compound	case	method	remark	Bader effective charge of aluminum in the ground state [e]	Al Bader charge (core-hole state, incl. hole charge) [e]
(0001) face of alpha-phase Al₂O₃, fluorinated to 15.3 bridging F per nm²	surface Al atom (bonded to 2 F and 3 O, and to Si of the adsorbate; 0.7 Å below the adsorbate-free surface's top heavy atom) beside reacted SiH2 (turned into FH2Si (with F from the slab, on Al)), coverage 0.73 per nm²	r²SCAN on r²SCAN+rVV10 geometries	other products may be lower	2.40	2.10